Simulation summary

When KRbMg2Ag2Te4 (C222) is calculated with PBEsol+D3(BJ), the highest zone-centre vibration of the computed cell is 268.4 cm⁻¹.
We ran HSE12+SOC on Ag2CdPbS2Se2 (Fmm2) (+1.2% shear strain between [100] and [010]) (remark: doubtful) and found that its theoretical smallest direct gap is 0.526 eV.